First-principles data

formula, system, functional, remark, "defect-induced N 1s BE shift in the initial-state approximation (one atom, 3.4 Å from the defect center) [eV]", "defect-induced Si 2p BE shift in the initial-state approximation (one atom, 3.4 Å from the defect center) [eV]"
SiO2 on Si3N4, "N dangling bond (backed by two Si) (charge +1; spin moment 2 μB; 4.5 Å into the amorphous Si3N4 from the interface; nearest its centre are N at 0.0 Å, Si at 1.7 Å and Si at 1.7 Å) in a stack", PBEsol on HSE06 geometries, atoms' shifts narrowly missed their lab check; one small model of the interface; its carriers may lie in a trap of the stack's own; this charge may be bound only by the small cell, 0.49, 0.31